DFT results

## a-Ga-Zn-O (cation ratio Ga:Zn = 2:1), Ga atom (bonded to 4 O at 1.81 to 1.86 Å), defect-free, melt-quenched sample 8
HSE06 on r2SCAN geometries results
remark: such values missed their lab check; a learned potential made the glass; the sign means little, as η is near 1
quadrupole coupling C_Q of ⁷¹Ga: 9.9 MHz

## amorphous Ga-Zn oxide (Ga:Zn = 1:1), Ga atom (bonded to 4 O at 1.84 to 1.89 Å) (the higher in coupling of 2 such), defect-free, quenched sample 4
HSE06 on r2SCAN geometries results
remark: such values missed their lab check; a learned potential made the glass; the sign means little, as η is near 1
quadrupole coupling C_Q of ⁷¹Ga: 17.1 MHz

## amorphous In-Ga oxide (In:Ga = 1:2), Ga atom (bonded to 6 O; 3.69 Å from the defect) at an O vacancy holding two H (charge 0; as two H on metals; the missing O was bonded to 3 Ga; nearest metals Ga at 1.9 Å, Ga at 2.3 Å, Ga at 2.4 Å, Ga at 2.9 Å and Ga at 3.0 Å)
r2SCAN meta-GGA results
remark: such values missed their lab check; a learned potential made the glass
quadrupole coupling C_Q of ⁷¹Ga: -6.3 MHz
field-gradient asymmetry η: 0.31

## a-In-Ga-O (cation ratio In:Ga = 1:5), Ga atom (bonded to 4 O; 3.55 Å from the defect) at an O vacancy (charge +2; the missing O was bonded to 3 Ga; nearest metals Ga at 2.1 Å, Ga at 2.4 Å, Ga at 3.0 Å, Ga at 3.1 Å and Ga at 3.6 Å)
HSE06 on r2SCAN geometries results
remark: such values missed their lab check; a learned potential made the glass; includes a lasting rearrangement of the glass
quadrupole coupling C_Q of ⁷¹Ga: 29.2 MHz

## a-Ga-Zn-O (cation ratio Ga:Zn = 5:1), Ga atom (bonded to 5 O at 1.85 to 1.99 Å) (the higher in coupling of 2 such), defect-free, melt-quenched sample 6
HSE06 on r2SCAN geometries results
remark: such values missed their lab check; a learned potential made the glass
quadrupole coupling C_Q of ⁷¹Ga: 9.1 MHz

## amorphous InGaZnO_x (In/Ga/Zn molar ratio 2/3/1), Ga atom (with a share of the trapped electrons; neighbours O at 1.87, 1.91 and 1.94 Å; nearest metal Ga at 2.39 Å; 4.64 Å from the defect) at interstitial H (charge -1; as a hydroxyl; nearest metals Ga at 2.3 Å, Zn at 2.5 Å, In at 2.6 Å, Ga at 3.1 Å and In at 3.1 Å)
LAK on r2SCAN geometries results
remark: such values missed their lab check; a learned potential made the glass; metals trap two of the electrons, and in HSE06 such forms are almost never as stable as charge +1; includes a lasting rearrangement of the glass
quadrupole coupling C_Q of ⁷¹Ga: -28.5 MHz
field-gradient asymmetry η: 0.45

## amorphous InGaZnO_x (In/Ga/Zn molar ratio 1/2/1), Ga atom (bonded to 4 O at 1.83 to 1.84 Å), defect-free, melt-quenched sample 6
r2SCAN meta-GGA results
remark: such values missed their lab check; a learned potential made the glass
quadrupole coupling C_Q of ⁷¹Ga: 16.3 MHz
field-gradient asymmetry η: 0.61

## amorphous InGaZnO_x (In/Ga/Zn molar ratio 3/2/1), Ga atom (bonded to 4 O at 1.83 to 1.92 Å), defect-free, melt-quenched sample 8
r2SCAN meta-GGA results
remark: such values missed their lab check; a learned potential made the glass
quadrupole coupling C_Q of ⁷¹Ga: 19.0 MHz
field-gradient asymmetry η: 0.76

## amorphous Ga2O3, Ga atom (bonded to 5 O; 3.79 Å from the defect) at interstitial H (charge -1; as H on metal; nearest metals Ga at 1.6 Å, Ga at 2.8 Å, Ga at 2.9 Å, Ga at 3.0 Å and Ga at 3.2 Å)
r2SCAN meta-GGA results
remark: such values missed their lab check; a learned potential made the glass; usually not the lowest form at this charge
quadrupole coupling C_Q of ⁷¹Ga: -13.2 MHz
field-gradient asymmetry η: 0.55

## amorphous InGaZnO_x (In/Ga/Zn molar ratio 1/4/1), Ga atom (bonded to 4 O at 1.82 to 1.94 Å), defect-free, melt-quenched sample 8
r2SCAN meta-GGA results
remark: such values missed their lab check; a learned potential made the glass
quadrupole coupling C_Q of ⁷¹Ga: 21.4 MHz
field-gradient asymmetry η: 0.60

## a-Ga-Zn-O (cation ratio Ga:Zn = 1:2), Ga atom (bonded to 4 O; 3.38 Å from the defect) at an O vacancy holding two H (charge 0; as two H on metals; the missing O was bonded to 2 Ga and 1 Zn; nearest metals Zn at 1.7 Å, Ga at 2.3 Å, Ga at 2.3 Å, Zn at 3.4 Å and Ga at 3.4 Å)
r2SCAN meta-GGA results
remark: such values missed their lab check; a learned potential made the glass
quadrupole coupling C_Q of ⁷¹Ga: 15.8 MHz
field-gradient asymmetry η: 0.28

## amorphous In-Ga-Zn oxide (In:Ga:Zn = 1:1:2), Ga atom (bonded to 4 O; 3.24 Å from the defect) at an O vacancy holding two H (charge 0; as two H on metals; the missing O was bonded to 1 Ga and 2 Zn; nearest metals Ga at 1.9 Å, Zn at 1.9 Å, Zn at 2.1 Å, Zn at 3.1 Å and Ga at 3.3 Å)
LAK on r2SCAN geometries results
remark: such values missed their lab check; a learned potential made the glass
quadrupole coupling C_Q of ⁷¹Ga: -6.8 MHz

## a-In-Ga-O (cation ratio In:Ga = 2:1), Ga atom (bonded to 5 O; 2.57 Å from the defect) at an O vacancy (charge +2; the missing O was bonded to 1 In and 2 Ga; nearest metals Ga at 2.1 Å, In at 2.2 Å, Ga at 2.6 Å, Ga at 2.8 Å and In at 3.6 Å)
LAK on r2SCAN geometries results
remark: such values missed their lab check; a learned potential made the glass; includes a lasting rearrangement of the glass
quadrupole coupling C_Q of ⁷¹Ga: 26.9 MHz

## amorphous InGaZnO_x (In/Ga/Zn molar ratio 1/3/2), Ga atom (bonded to 4 O; 3.16 Å from the defect) at an O vacancy with one H 3.9 Å away (charge -1; as H on metal; the missing O was bonded to 1 Ga and 3 Zn; the metals nearest to the vacant site are Ga at 1.6 Å, Zn at 1.6 Å, Ga at 2.0 Å, Ga at 3.2 Å and Ga at 3.3 Å)
r2SCAN meta-GGA results
remark: such values missed their lab check; a learned potential made the glass; it may ionize in a larger cell; metals trap two of the electrons, and in HSE06 such forms are almost never as stable as charge +1; the sign means little, as η is near 1
quadrupole coupling C_Q of ⁷¹Ga: -9.8 MHz
field-gradient asymmetry η: 0.91

## amorphous InGaZnO_x (In/Ga/Zn molar ratio 2/1/1), Ga atom (bonded to 4 O; 2.45 Å from the defect) at interstitial H (charge +1; as a hydroxyl; nearest metals Ga at 2.4 Å, Ga at 2.6 Å, Ga at 2.8 Å, In at 3.1 Å and Zn at 3.1 Å)
r2SCAN meta-GGA results
remark: such values missed their lab check; a learned potential made the glass
quadrupole coupling C_Q of ⁷¹Ga: -24.7 MHz
field-gradient asymmetry η: 0.20

## a-In-Ga-O (cation ratio In:Ga = 1:1), Ga atom (bonded to 4 O; 3.97 Å from the defect) at an O vacancy (charge +2; the missing O was bonded to 2 In and 1 Ga; nearest metals In at 1.9 Å, In at 2.3 Å, Ga at 2.6 Å, Ga at 3.1 Å and In at 3.2 Å)
LAK on r2SCAN geometries results
remark: such values missed their lab check; a learned potential made the glass
quadrupole coupling C_Q of ⁷¹Ga: 21.6 MHz